Simulation summary

Crystal & Symmetry & Case & Method & Result & measured \\
\hline
TlSr2TaO6 & P21/c & - & HSE06 & computed energy gap 3.8 eV & - \\
RbLuOF2 & Pmma & no spin & r²SCAN+rVV10 & heat of formation -3.6 eV/atom & - \\
WOs4 & P21/m & - & r²SCAN & heat of formation 0.0 eV/atom & - \\
RbOs2P2 & I4/mmm & - & r²SCAN+rVV10 & mean atomic volume 21 Å³ per atom & - \\
Al$_{2}$TlCsO$_{4}$ & R3 & - & r²SCAN & magnetization M 0.0 μB/atom & - \\
RuAgO$_{3}$ & R-3c & - & r²SCAN & mass density 6.71 g/cc; ΔE vs. competing phases -18 meV per atom; E$_{coh}$ 4.34 eV/atom & - \\
Pt$_{2}$Ni$_{3}$Th & R3m & - & r²SCAN & largest local moment 0.53 μ_B; magnetic polarization J 0.18 T; absolute value of the spin polarization at E$_{F}$ 67 %; ferromagnetic stabilization energy relative to the lowest competing magnetic order 9 meV per magnetic atom & - \\
Au$_{3}$Na$_{2}$KSe$_{3}$ & P2$_{1}$/m & - & r²SCAN+rVV10 & magnetization M 0.0 μB/atom & - \\
MnPS$_{3}$ (manganese phosphorus trisulfide) & C2/m & - & r²SCAN+rVV10 & computed E$_{g}$^dir 1.95 eV & optical gap 3.0 eV (monoclinic) \\
IrTeI & P3m1 & - & HSE06 & computed E$_{g}$^dir 1.75 eV & - \\
MnCd$_{2}$CaTe$_{4}$ & Pmn2$_{1}$ & - & r²SCAN+rVV10 & largest local moment 4.37 μ_B; magnetic polarization J 0.00 T; ferromagnetic stabilization energy relative to the lowest competing magnetic order -4 meV per magnetic atom & - \\
LaGaGe & P3m1 & - & r²SCAN & magnetization M 0.0 μB/atom & - \\
VP$_{2}$O$_{7}$ & Fdd2 & - & r²SCAN & computed E$_{g}$^dir 2.02 eV & - \\
YSrLiF$_{6}$ & P3 & - & HSE06 & computed E$_{g}$^dir 10.02 eV & - \\
Mo$_{3}$Zr$_{2}$Ge$_{4}$ & P2$_{1}$/c & spin-restricted & r²SCAN & heat of formation -0.5 eV/atom & - \\
PbGaSrH & P3m1 & - & r²SCAN & mass density 6.61 g/cc; ΔE vs. competing phases 41 meV per atom; E$_{coh}$ 2.93 eV/atom; N(E$_{F}$) 0.002 per eV per atom & - \\